First-principles data

SiBCN (amorphous, 8 at% H, model formula Si28B24N54C8H10), reaction B-C + NH3 → B-NH2 + H-C of one molecule with one B-C bond, at one 1.55 Å bond picked as typical, with the attacked B bonded to 2 N and 1 C, and the leaving C to 2 B and 2 Si at angles of 99°, 111° and 118° to the bond, in the product by r2SCAN+rVV10 (remark: the glass is a bond-switching model) => distance from the attacked B to the leaving C 2.64 Å, distance from the attacked B to the molecule's N 1.41 Å, distance from the molecule's N to the transferred H 2.59 Å, distance from the leaving C to the transferred H 1.06 Å